Calculated properties

Neutral vanadium on the lithium site in VLiN2 in I-42d, tetragonal (40-atom cell) was studied in r2SCAN, where its avg. 1NN radial relaxation around the defect (+ outward, − inward) equals -0.154 Å and its maximum displacement of a host atom from its unrelaxed position equals 0.155 Å.